First-principles data

Calculations on Fe4NiGa2 (space group C2/m) with PBEsol yield a cell parameter a of 6.910 Å, a b-axis lattice constant of 3.985 Å, a c-axis lattice parameter of 6.258 Å, a density of 8.736 g/cm³, an average nearest-neighbor distance ⟨d_NN⟩ of 2.417 Å and an average bond length from Ga to its 14 closest atoms of 2.639 Å.

Calculations on the Ni_Cu defect in CaCuAs (space group P31m) (1 in 9) with HSE06 yield a theoretical E_gap (HOMO-LUMO) of 0.169 eV, a net spin magnetization integrated over the cell of 1 μB and a maximum atom-resolved spin moment of 0.934 μB.

With HISS, we obtain for La2Si2O7 (space group C2/m) a theoretical minimum direct band gap of 7.155 eV.

Calculations on a two-dimensional crystal of Cu2SnBr6 (space group R-3) (2 layers) with rVV10 yield a WF of 6.05 eV.

Calculations on the (11-20) surface of YPdAs (space group P63mc) (6.4 Å film) with HSE06 (remark: doubtful: this k-mesh is coarse for a metal) yield an ionization energy of 4.37 eV.

With r²SCAN+rVV10, we obtain for the neutral v_S defect (site 2 of 7) in Mo3ReS7Te (space group Pm) (24-atom cell) an average nearest-neighbor outward relaxation at the defect site of -0.028 Å and a max. displacement of host atoms of 0.054 Å.

With r2SCAN, we obtain for the neutral v_Y defect (13-fold site) in Y8Te (space group P-62m) (27-atom cell) an average nearest-neighbor outward relaxation at the defect site of 0.001 Å and a max. displacement of host atoms of 0.228 Å.

With HSE06, we obtain for a (010) slab of AlSb (space group Cm) (8.0 Å film) a theoretical E_g of 0.00 eV. As measured, bulk AlSb (F-43m) has a band gap of 1.63 eV (300 K).

Calculations on the Li_Na defect in NaGaO2 (space group I-42d) (1 in 8) with HSE06 (remark: doubtful: it includes the strain energy of another functional's geometry) yield a substitution energy of -0.26 eV.

With PET-OMat-S (machine-learned potential), we obtain for Cd5ZnS4TeSe (space group Pm) a V/N of 27.2 Å3/atom.

With MACE-MPA-0 (machine-learned potential), we obtain for a (100) slab of Co2N (space group Pnnm) (4.2 Å film) a surface energy of 1.60 J/m^2.

Calculations on the (100) surface of Pt5Cu (space group C2/m) (11.6 Å film) with HSE06 yield a WF of 5.88 eV.

Calculations on a (11-20) slab of CoAu2CuSn4 (space group P3m1) (10.3 Å film) with r2SCAN yield an average nearest-neighbor distance ⟨d_NN⟩ of 2.600 Å, a slab thickness d between the centres of the outermost atoms of 8.645 Å and a shortest interatomic distance of 2.455 Å.

Calculations on a (001) slab of Ni2PtF8 (space group C2/m) (8.3 Å film) with PET-OMat-S (machine-learned potential) (remark: not the ground state) yield a surface energy of 0.19 J/m^2.

With PBEsol, we obtain for a (110) slab of zinc-blende BP (space group F-43m) (14.4 Å film) an ionization energy of 5.50 eV.

With PET-OMat-S (machine-learned potential), we obtain for Ti2TaRu6Al3 (space group P-3m1) an elastic stiffness coefficient c44 of 93.48 GPa, a VRH Poisson's ratio of 0.305, a longitudinal wave speed c_L in a polycrystal of 6.034 km s⁻¹, a speed of sound (shear waves, polycrystal) of 3.197 km s⁻¹ and a Debye temperature Θ_D from the average sound velocity of 437.7 K.